When the (110) face of tetragonal intermetallic Y4RuCu3 (space group P4/mmm) (12.0-Å-thick slab) is calculated with r2SCAN+SOC, the calculated bandgap is 0.00 eV. When a (11-20)-oriented slab of intermetallic Au2InSn (ca. 8 Å thick, in the ordered crystal's own setting, outermost In sites occupied by Ag) is calculated with DFT (PBEsol), the calculated bandgap is 0.00 eV. When rhombohedral scandium vanadium oxide ScVO3 (space group R-3) is calculated with HSE06 hybrid DFT, the calculated bandgap is 2.68 eV. We ran r2SCAN meta-GGA on a (111) film of ThPb3 (about 11 Å thick) and found that its calculated bandgap is 0.00 eV. When rhombohedral BaBiSbB2O7 (space group R3) is calculated with DD-RSH-CAM, the calculated bandgap is 4.60 eV. We ran HSE06+D3(BJ) on a sheet of Pt3TaTeSe7 (space group Pm) (1 layer) and found that its calculated bandgap is 0.00 eV. We ran HSE06 hybrid DFT on tetragonal intermetallic VAu8 (space group I4/mmm) (remark: not the ground state) and found that its calculated bandgap is 0.00 eV. When orthorhombic Pb8SeS5Te2 (space group Fmm2) is calculated with vdW-DF-cx (remark: doubtful: the cell's symmetry or starting geometry may have kept it from a lower structure), the calculated bandgap is 0.55 eV. We ran r2SCAN meta-GGA on the (110) face of cubic intermetallic ZrIr2Zn (space group Fm-3m) (6.6-Å-thick slab) and found that its calculated bandgap is 0.00 eV. When monoclinic Zr2TaSe4STe (space group Cm) is calculated with rVV10, the calculated bandgap is 0.00 eV. We ran optB86b-vdW on the (100) face of tetragonal intermetallic PdAu2In (space group I-4m2) (10.3-Å-thick slab) and found that its calculated bandgap is 0.00 eV. When triclinic Ge2SnSi3C6 (space group P1) is calculated with HSE06 hybrid DFT, the calculated bandgap is 1.00 eV. We ran v2-sregTM on rhombohedral intermetallic Mg3Zr2 (space group R-3m) and found that its calculated bandgap is 0.00 eV. When the (101) face of tetragonal intermetallic ScW (space group P4/nmm) (11.8-Å-thick slab) is calculated with HISS, the calculated bandgap is 0.00 eV. We ran r2SCAN meta-GGA on rhombohedral rubidium molybdenum tungsten bromide Rb2MoWBr12 (space group R-3m) (remark: doubtful: the gap is so narrow that the bands may be crossed or inverted) and found that its calculated bandgap is 0.03 eV. We ran mBEEF on orthorhombic intermetallic PtAuAg2 (space group Pmm2) and found that its calculated bandgap is 0.00 eV. When tetragonal niobium chromium boride Nb2CrB2 (space group P4/mbm) is calculated with PBEsol+DMFT, the calculated bandgap is 0.00 eV. When the (311) face of cubic intermetallic NbRh3 (space group Pm-3m) (5.8-Å-thick slab) is calculated with HSE06 hybrid DFT, the calculated bandgap is 0.00 eV. When orthorhombic intermetallic Co6GaAl5 (space group Cmmm) is calculated with HSE06 hybrid DFT, the calculated bandgap is 0.00 eV. We ran HSE06 hybrid DFT on orthorhombic intermetallic Nb6Mo5Co (space group Immm) and found that its calculated bandgap is 0.00 eV. We ran HSE06 hybrid DFT on orthorhombic intermetallic ZrRuCoAl (space group Imm2) and found that its calculated bandgap is 0.59 eV. When a (100)-oriented slab of intermetallic Sc2Pt5Zn (ca. 8 Å thick, in the ordered crystal's own setting, outermost Pt sites occupied by Pd) is calculated with HSE06 hybrid DFT, the calculated bandgap is 0.00 eV. When tetragonal hafnium zirconium carbide Hf2ZrC3 (space group I4/mmm) is calculated with DFT-LDA, the calculated bandgap is 0.00 eV. We ran DFT (PBEsol) on monoclinic Sc2NO (space group C2/c) and found that its calculated bandgap is 0.00 eV. We ran HSE06 hybrid DFT on a (001)-oriented slab of cadmium tin selenide CdSn4Se5 (approximately 15 Å thick, {100} in cubic notation, with sulfur replacing the outermost selenium) and found that its calculated bandgap is 0.00 eV. We ran HSE06 hybrid DFT on the (0001) face of hexagonal CmCl3 (space group P63/m) (6.2-Å-thick slab) and found that its calculated bandgap is 4.68 eV. When the (100) face of orthorhombic lead cadmium sulfide Pb3CdS4 (space group Imm2) (4.1-Å-thick slab) is calculated with r2SCAN+rVV10, the calculated bandgap is 2.44 eV. When trigonal titanium niobium sulfide TiNb3S8 (space group P-3m1) is calculated with DFT-LDA, the calculated bandgap is 0.00 eV. When the (100) surface of SrIr2SnSb (space group P4/nmm) (4.4 Å film) is calculated with DFT (PBEsol), the calculated bandgap is 0.00 eV. When the (110) face of orthorhombic iron aluminum boride Fe3Al2B2 (space group Cmmm) (5.7-Å-thick slab) is calculated with HSE06 hybrid DFT, the calculated bandgap is 0.00 eV. We ran HSE06 hybrid DFT on the (110) face of tetragonal intermetallic IrCoPtAl (space group P4mm) (7.8-Å-thick slab) and found that its calculated bandgap is 0.00 eV. We ran DFT (PBEsol) on the (110) face of tetragonal intermetallic SrLa4Ag5 (space group P4/mmm) (5.3-Å-thick slab) and found that its calculated bandgap is 0.00 eV.